Relaxed structures from a DFT study of interstitial Ni at the P core of the Lomer edge dislocation in GaP (F-43m)

They can include metastable forms and reference structures, such as a clean host or a free molecule. Learned potentials proposed many of the starting structures, and made any amorphous part.

The defect in the dipole's cell (Ga280NiP280, charge +1, net moment 1 μB), relaxed in r2SCAN:
561
Lattice="19.1433 -19.3605 -1.9294 19.1434 19.3605 1.9258 0 0 15.4207" pbc="T T T"
Ga 19.192 -17.29 0.002
P 21.203 -15.91 -0.002
P 17.403 -15.838 0.007
Ga 19.66 -11.767 -0.002
Ga 23.496 -11.805 -0.003
Ga 15.91 -11.673 -0.001
Ga 12.147 -11.513 -0.002
P 25.491 -10.457 -0.003
P 21.595 -10.387 -0.003
P 10.208 -10.26 -0.001
P 14.077 -10.265 -0.002
P 17.818 -10.335 -0.003
Ga 8.29 -6.426 0
Ga 12.121 -6.424 -0.003
Ga 15.868 -6.31 -0.004
Ga 19.581 -6.227 -0.003
Ga 23.425 -6.218 -0.003
Ga 27.303 -6.152 -0.004
Ga 31.356 -6.17 -0.003
P 10.206 -5.175 -0.001
P 6.466 -5.024 0.001
P 13.946 -5.021 -0.004
P 17.649 -4.84 -0.003
P 21.449 -4.828 -0.002
P 25.311 -4.763 -0.003
P 29.34 -4.778 -0.002
P 33.38 -4.793 -0.003
Ni 30.398 -2.815 0.005
Ga 8.985 -1.208 0.001
Ga 11.427 -1.206 -0.004
Ga 5.336 -0.786 0
Ga 15.088 -0.787 -0.003
Ga 1.5 -0.706 0
Ga 18.934 -0.711 -0.002
Ga 22.809 -0.664 -0.002
Ga 35.934 -0.653 -0.004
Ga 26.756 -0.572 -0.002
Ga 32.137 -0.434 -0.004
P 31.67 -1.89 1.78
P 18.8 -18.64 1.924
Ga 17.599 -14.494 1.936
Ga 21.405 -14.547 1.927
P 23.413 -13.2 1.926
P 19.554 -13.129 1.929
P 15.839 -12.995 1.928
Ga 10.207 -8.972 1.927
Ga 14.068 -8.975 1.926
Ga 17.82 -8.998 1.926
Ga 21.594 -9.001 1.926
Ga 25.476 -9.031 1.929
Ga 29.35 -9.033 1.924
P 8.272 -7.712 1.928
P 12.141 -7.711 1.926
P 15.94 -7.624 1.924
P 19.684 -7.593 1.926
P 23.522 -7.616 1.927
P 27.404 -7.57 1.93
Ga 10.202 -3.903 1.927
Ga 6.567 -3.717 1.93
Ga 13.843 -3.713 1.923
Ga 17.455 -3.484 1.925
Ga 21.254 -3.455 1.926
Ga 25.142 -3.376 1.933
Ga 33.542 -3.356 1.895
Ga 29.1 -3.29 1.921
P 8.459 -2.441 1.928
P 11.948 -2.44 1.927
P 4.925 -2.122 1.927
P 15.491 -2.123 1.926
P 19.265 -2.06 1.926
P 23.097 -2.026 1.927
P 35.609 -2.021 1.917
P 27.037 -1.922 1.939
Ga 7.874 1.836 1.928
Ga 12.546 1.834 1.927
Ga 3.902 2.021 1.929
Ga 16.522 2.018 1.927
Ga 20.381 2.063 1.927
Ga 24.168 2.122 1.926
Ga 34.578 2.162 1.948
Ga 27.711 2.561 1.914
Ga 31.009 2.581 1.923
P 10.211 2.991 1.927
P 6.006 3.333 1.927
P 14.417 3.33 1.927
P 18.368 3.444 1.927
P 22.188 3.494 1.927
P 25.765 3.761 1.922
P 32.955 3.776 1.928
P 29.352 4.119 1.926
Ga 8.27 7.42 1.927
Ga 12.148 7.42 1.927
Ga 16.066 7.553 1.927
Ga 19.902 7.588 1.927
Ga 23.651 7.684 1.926
Ga 27.413 7.847 1.926
P 10.208 8.884 1.927
P 14.07 8.902 1.927
P 17.967 8.969 1.927
P 21.742 9.022 1.927
P 25.482 9.094 1.926
Ga 23.687 13.048 1.928
Ga 16.129 13.137 1.927
Ga 19.974 13.133 1.927
P 18.107 14.53 1.926
P 21.909 14.52 1.926
Ga 31.331 -6.112 3.834
P 33.354 -4.754 3.834
Ga 35.883 -0.662 3.848
Ga 31.904 -0.605 3.795
P 34.053 0.786 3.836
P 28.227 1.283 3.845
P 30.47 1.278 3.839
Ga 19.175 -17.298 3.853
P 17.368 -15.868 3.851
P 21.189 -15.915 3.853
Ga 19.659 -11.767 3.857
Ga 23.494 -11.806 3.854
Ga 15.908 -11.674 3.855
Ga 12.145 -11.513 3.855
P 25.49 -10.458 3.856
P 21.594 -10.387 3.855
P 10.207 -10.26 3.855
P 14.076 -10.265 3.854
P 17.817 -10.336 3.854
Ga 8.288 -6.424 3.856
Ga 12.121 -6.423 3.853
Ga 15.869 -6.308 3.851
Ga 19.586 -6.225 3.853
Ga 23.436 -6.213 3.855
Ga 27.362 -6.128 3.856
P 10.205 -5.174 3.855
P 6.462 -5.024 3.857
P 13.947 -5.021 3.851
P 17.652 -4.839 3.852
P 21.457 -4.827 3.853
P 25.334 -4.773 3.855
P 29.33 -4.65 3.851
Ga 8.982 -1.206 3.857
Ga 11.423 -1.202 3.855
Ga 5.325 -0.786 3.856
Ga 15.088 -0.787 3.854
Ga 1.477 -0.709 3.855
Ga 18.936 -0.711 3.855
Ga 22.811 -0.665 3.858
Ga 26.745 -0.565 3.872
P 7.434 0.514 3.855
P 12.982 0.511 3.855
P 3.527 0.674 3.854
P 16.888 0.672 3.855
P 20.757 0.718 3.855
P 24.635 0.792 3.858
Ga 10.21 4.46 3.855
Ga 6.16 4.718 3.855
Ga 14.258 4.716 3.855
Ga 18.159 4.81 3.855
Ga 21.972 4.853 3.855
Ga 25.662 5.083 3.85
Ga 33.045 5.092 3.855
Ga 29.351 5.362 3.854
P 8.252 5.975 3.855
P 12.167 5.975 3.855
P 16.149 6.157 3.856
P 20.015 6.222 3.855
P 23.725 6.359 3.853
P 27.418 6.567 3.854
P 31.283 6.569 3.853
Ga 14.085 10.327 3.86
Ga 17.965 10.356 3.857
Ga 21.737 10.36 3.855
Ga 25.489 10.384 3.855
P 16.038 11.741 3.858
P 23.617 11.734 3.856
P 12.153 11.781 3.862
P 19.873 11.766 3.855
Ga 18.304 15.91 3.851
Ga 22.103 15.877 3.854
P 20.297 17.303 3.851
P 18.789 -18.644 5.78
Ga 17.584 -14.512 5.78
Ga 21.399 -14.55 5.78
P 23.409 -13.202 5.78
P 19.543 -13.139 5.78
P 15.834 -13.001 5.78
Ga 10.206 -8.97 5.782
Ga 14.068 -8.973 5.78
Ga 17.821 -8.996 5.779
Ga 21.597 -8.998 5.78
Ga 25.481 -9.024 5.781
Ga 29.352 -9.022 5.778
P 8.27 -7.711 5.783
P 12.141 -7.709 5.781
P 15.941 -7.623 5.779
P 19.686 -7.591 5.78
P 23.525 -7.613 5.782
P 27.411 -7.561 5.782
Ga 10.201 -3.901 5.782
Ga 6.562 -3.716 5.785
Ga 13.844 -3.712 5.778
Ga 17.464 -3.484 5.78
Ga 21.278 -3.453 5.78
Ga 25.211 -3.372 5.781
Ga 33.479 -3.371 5.772
Ga 29.345 -3.216 5.78
P 8.455 -2.441 5.784
P 11.949 -2.44 5.782
P 4.915 -2.124 5.782
P 15.496 -2.124 5.781
P 19.278 -2.062 5.781
P 23.133 -2.031 5.781
P 35.559 -2.028 5.775
P 27.139 -1.928 5.783
P 31.546 -1.93 5.76
Ga 7.867 1.835 5.783
Ga 12.546 1.834 5.782
Ga 3.891 2.018 5.783
Ga 16.522 2.017 5.782
Ga 20.38 2.063 5.783
Ga 24.164 2.123 5.785
Ga 34.529 2.11 5.771
Ga 27.701 2.565 5.775
Ga 31.003 2.556 5.773
P 10.209 2.99 5.783
P 5.998 3.332 5.782
P 14.416 3.33 5.783
P 18.367 3.444 5.783
P 22.185 3.495 5.783
P 25.758 3.764 5.78
P 32.943 3.761 5.776
P 29.355 4.107 5.776
Ga 8.271 7.421 5.783
Ga 12.146 7.421 5.783
Ga 16.065 7.553 5.785
Ga 19.902 7.588 5.783
Ga 23.651 7.683 5.781
Ga 27.413 7.846 5.783
P 10.207 8.887 5.783
P 14.07 8.902 5.788
P 17.966 8.968 5.785
P 21.742 9.021 5.783
P 25.482 9.093 5.783
Ga 23.683 13.049 5.783
Ga 19.965 13.136 5.782
Ga 16.109 13.158 5.777
P 18.096 14.536 5.778
P 21.902 14.521 5.781
Ga 19.174 -17.298 7.707
P 17.368 -15.868 7.708
P 21.189 -15.916 7.707
Ga 19.659 -11.767 7.702
Ga 23.496 -11.804 7.706
Ga 15.908 -11.674 7.704
Ga 12.145 -11.513 7.706
P 25.492 -10.454 7.707
P 21.594 -10.388 7.705
P 10.206 -10.26 7.708
P 14.076 -10.265 7.706
P 17.817 -10.336 7.705
Ga 8.287 -6.424 7.711
Ga 12.121 -6.422 7.708
Ga 15.871 -6.308 7.706
Ga 19.59 -6.223 7.707
Ga 23.445 -6.208 7.707
Ga 27.375 -6.12 7.708
Ga 31.323 -6.116 7.708
P 10.204 -5.174 7.709
P 6.461 -5.023 7.712
P 13.948 -5.021 7.706
P 17.655 -4.839 7.707
P 21.463 -4.827 7.708
P 25.347 -4.77 7.708
P 33.347 -4.763 7.707
P 29.345 -4.65 7.709
Ga 8.983 -1.202 7.711
Ga 11.422 -1.201 7.708
Ga 5.32 -0.787 7.71
Ga 15.09 -0.787 7.708
Ga 1.468 -0.711 7.71
Ga 18.941 -0.712 7.709
Ga 22.822 -0.668 7.708
Ga 35.871 -0.67 7.706
Ga 26.772 -0.574 7.708
Ga 31.919 -0.584 7.706
P 7.429 0.513 7.709
P 12.983 0.51 7.71
P 3.521 0.672 7.71
P 16.891 0.67 7.709
P 20.763 0.716 7.709
P 24.647 0.786 7.709
P 34.045 0.783 7.705
P 28.229 1.288 7.707
P 30.47 1.285 7.707
Ga 10.208 4.46 7.71
Ga 6.157 4.718 7.71
Ga 14.257 4.717 7.711
Ga 18.157 4.811 7.711
Ga 21.97 4.854 7.71
Ga 25.661 5.085 7.708
Ga 33.042 5.08 7.706
Ga 29.354 5.351 7.707
P 8.25 5.975 7.71
P 12.165 5.976 7.711
P 16.148 6.158 7.713
P 20.013 6.223 7.711
P 23.723 6.36 7.709
P 27.422 6.561 7.708
P 31.284 6.562 7.706
Ga 14.072 10.346 7.707
Ga 17.957 10.363 7.709
Ga 21.734 10.361 7.71
Ga 25.486 10.385 7.709
P 23.613 11.735 7.71
P 12.139 11.814 7.703
P 16.028 11.754 7.708
P 19.869 11.768 7.71
Ga 18.272 15.911 7.707
Ga 22.088 15.878 7.709
P 20.275 17.3 7.707
P 18.8 -18.64 9.636
Ga 17.599 -14.494 9.623
Ga 21.404 -14.547 9.632
P 23.413 -13.201 9.632
P 19.554 -13.129 9.629
P 15.839 -12.995 9.632
Ga 10.207 -8.971 9.636
Ga 14.069 -8.975 9.633
Ga 17.821 -8.997 9.632
Ga 21.596 -9 9.632
Ga 25.481 -9.023 9.634
Ga 29.352 -9.022 9.638
P 8.271 -7.712 9.637
P 12.141 -7.711 9.635
P 15.941 -7.624 9.633
P 19.686 -7.592 9.633
P 23.525 -7.614 9.633
P 27.412 -7.56 9.634
Ga 10.201 -3.9 9.637
Ga 6.563 -3.716 9.64
Ga 13.845 -3.713 9.633
Ga 17.464 -3.484 9.635
Ga 21.278 -3.453 9.635
Ga 25.211 -3.372 9.634
Ga 33.48 -3.371 9.642
Ga 29.345 -3.215 9.637
P 8.455 -2.44 9.637
P 11.95 -2.441 9.635
P 4.915 -2.124 9.638
P 15.496 -2.124 9.636
P 19.278 -2.062 9.636
P 23.133 -2.031 9.635
P 35.56 -2.028 9.638
P 27.138 -1.927 9.634
Ga 7.867 1.835 9.636
Ga 12.546 1.833 9.636
Ga 3.891 2.018 9.636
Ga 16.522 2.017 9.636
Ga 20.381 2.062 9.635
Ga 24.164 2.122 9.633
Ga 34.529 2.11 9.64
Ga 27.701 2.565 9.639
Ga 31.003 2.556 9.641
P 10.208 2.989 9.636
P 5.998 3.331 9.636
P 14.416 3.329 9.637
P 18.368 3.443 9.636
P 22.185 3.494 9.635
P 25.758 3.764 9.637
P 32.943 3.761 9.636
P 29.355 4.107 9.638
Ga 8.272 7.425 9.636
Ga 12.146 7.426 9.637
Ga 16.06 7.56 9.637
Ga 19.899 7.591 9.638
Ga 23.65 7.683 9.637
Ga 27.412 7.846 9.633
P 10.209 8.894 9.637
P 14.064 8.914 9.637
P 17.963 8.974 9.638
P 21.741 9.022 9.638
P 25.481 9.093 9.635
Ga 19.962 13.139 9.637
Ga 23.681 13.05 9.638
Ga 16.107 13.157 9.637
P 18.09 14.537 9.636
P 21.899 14.521 9.637
P 31.546 -1.93 9.653
Ga 26.745 -0.565 11.545
Ga 19.192 -17.29 11.558
P 21.202 -15.911 11.561
P 17.403 -15.838 11.552
Ga 19.66 -11.767 11.559
Ga 23.495 -11.806 11.56
Ga 15.91 -11.673 11.56
Ga 12.147 -11.513 11.563
P 25.49 -10.459 11.558
P 21.595 -10.388 11.56
P 10.208 -10.26 11.564
P 14.077 -10.265 11.561
P 17.818 -10.335 11.561
Ga 8.289 -6.425 11.565
Ga 12.121 -6.424 11.562
Ga 15.87 -6.31 11.56
Ga 19.587 -6.226 11.561
Ga 23.437 -6.214 11.56
Ga 27.363 -6.126 11.562
Ga 31.331 -6.111 11.582
P 10.205 -5.175 11.563
P 6.463 -5.024 11.567
P 13.948 -5.022 11.561
P 17.652 -4.84 11.562
P 21.457 -4.828 11.563
P 25.334 -4.773 11.561
P 33.355 -4.754 11.581
P 29.333 -4.648 11.566
Ga 8.984 -1.204 11.564
Ga 11.424 -1.203 11.561
Ga 5.326 -0.786 11.565
Ga 15.088 -0.787 11.562
Ga 1.477 -0.71 11.565
Ga 18.936 -0.712 11.562
Ga 22.811 -0.666 11.558
Ga 35.882 -0.663 11.565
Ga 31.904 -0.604 11.617
P 7.433 0.514 11.564
P 12.982 0.51 11.564
P 3.527 0.673 11.565
P 16.888 0.671 11.563
P 20.757 0.717 11.562
P 24.635 0.791 11.56
P 34.052 0.785 11.576
P 28.227 1.283 11.569
P 30.47 1.279 11.576
Ga 10.21 4.46 11.563
Ga 6.161 4.718 11.562
Ga 14.257 4.716 11.564
Ga 18.158 4.81 11.563
Ga 21.972 4.852 11.563
Ga 25.662 5.083 11.566
Ga 33.045 5.092 11.558
Ga 29.351 5.361 11.561
P 8.252 5.976 11.562
P 12.166 5.976 11.563
P 16.148 6.158 11.562
P 20.014 6.222 11.563
P 23.724 6.359 11.565
P 27.418 6.567 11.562
P 31.283 6.569 11.56
Ga 14.072 10.346 11.567
Ga 17.957 10.364 11.566
Ga 21.733 10.362 11.565
Ga 25.487 10.384 11.563
P 23.614 11.735 11.565
P 12.139 11.815 11.572
P 16.028 11.754 11.567
P 19.869 11.769 11.564
Ga 18.273 15.911 11.566
Ga 22.088 15.877 11.565
P 20.275 17.3 11.564
P 18.833 -18.63 13.49
Ga 17.6 -14.492 13.49
Ga 21.407 -14.546 13.49
P 23.415 -13.2 13.489
P 19.555 -13.129 13.489
P 15.842 -12.993 13.49
Ga 10.207 -8.971 13.491
Ga 14.069 -8.975 13.49
Ga 17.82 -8.998 13.489
Ga 21.594 -9.001 13.489
Ga 25.476 -9.032 13.486
Ga 29.35 -9.033 13.491
P 8.272 -7.712 13.493
P 12.142 -7.711 13.49
P 15.941 -7.624 13.489
P 19.684 -7.593 13.489
P 23.522 -7.616 13.488
P 27.404 -7.572 13.484
Ga 10.203 -3.903 13.491
Ga 6.568 -3.717 13.495
Ga 13.844 -3.714 13.488
Ga 17.456 -3.485 13.49
Ga 21.255 -3.456 13.49
Ga 25.145 -3.376 13.482
Ga 33.541 -3.357 13.52
Ga 29.11 -3.284 13.497
P 8.46 -2.44 13.492
P 11.949 -2.442 13.489
P 4.925 -2.122 13.493
P 15.492 -2.123 13.491
P 19.265 -2.061 13.491
P 23.098 -2.027 13.489
P 35.608 -2.022 13.497
P 27.041 -1.92 13.477
Ga 7.874 1.836 13.491
Ga 12.546 1.834 13.491
Ga 3.902 2.021 13.49
Ga 16.522 2.018 13.491
Ga 20.381 2.063 13.49
Ga 24.167 2.122 13.491
Ga 34.579 2.162 13.463
Ga 27.71 2.56 13.5
Ga 31.01 2.582 13.492
P 10.211 2.991 13.491
P 6.006 3.333 13.49
P 14.416 3.33 13.492
P 18.368 3.444 13.491
P 22.187 3.494 13.491
P 25.765 3.76 13.494
P 32.955 3.776 13.485
P 29.352 4.118 13.488
Ga 8.271 7.421 13.49
Ga 12.147 7.421 13.491
Ga 16.065 7.552 13.49
Ga 19.902 7.588 13.491
Ga 23.65 7.683 13.491
Ga 27.413 7.847 13.49
P 10.208 8.887 13.491
P 14.07 8.902 13.487
P 17.967 8.968 13.49
P 21.742 9.022 13.492
P 25.482 9.093 13.491
Ga 23.684 13.049 13.493
Ga 19.966 13.136 13.492
Ga 16.109 13.158 13.497
P 18.096 14.536 13.494
P 21.903 14.52 13.492
P 31.665 -1.894 13.632
P 7.441 0.515 15.42
P 12.982 0.511 15.419
P 3.542 0.677 15.42
P 16.887 0.672 15.419
P 20.756 0.718 15.419
P 24.64 0.788 15.419
P 34.184 0.883 15.415
P 28.259 1.265 15.417
P 30.51 1.305 15.417
Ga 10.21 4.46 15.419
Ga 6.162 4.718 15.419
Ga 14.258 4.716 15.42
Ga 18.159 4.81 15.419
Ga 21.972 4.853 15.419
Ga 25.662 5.086 15.418
Ga 33.05 5.092 15.416
Ga 29.354 5.362 15.417
P 8.253 5.975 15.419
P 12.167 5.975 15.419
P 16.149 6.157 15.419
P 20.015 6.221 15.419
P 23.724 6.36 15.419
P 27.42 6.567 15.418
P 31.287 6.568 15.417
Ga 14.085 10.327 15.414
Ga 17.965 10.356 15.417
Ga 21.737 10.36 15.419
Ga 25.488 10.384 15.419
P 16.038 11.741 15.416
P 23.616 11.734 15.42
P 12.153 11.781 15.413
P 19.873 11.766 15.419
Ga 18.304 15.909 15.422
Ga 22.103 15.876 15.42
P 20.296 17.303 15.421
